Computed values

At the optB88-vdW//rev-vdW-DF2 level, SiH2Br* → SiHBr* + H* on Si-terminated TiSi(210) (b < c < a) (remark: the same calculation in rev-vdW-DF2 missed its lab check) shows an energy barrier for the surface reaction from the adsorbed initial state of 0.43 eV. According to r²SCAN, an O atom (bonded to 1 In, 1 Ga and 1 Zn; 1.59 Å from the defect) at an O vacancy holding two H (charge +2; as one H on metal and a hydroxyl; the missing O was bonded to 2 In, 1 Ga and 1 Zn; nearest metals Ga at 2.0 Å, In at 2.2 Å, Zn at 2.5 Å, In at 2.5 Å and Zn at 3.2 Å) in InGaZnO4 (amorphous) (remark: such values missed their lab check; a learned potential made the glass; the sign means little, as η is near 1) has a ¹⁷O C_Q of -3.69 MHz and an electric-field-gradient (EFG) asymmetry η of 1.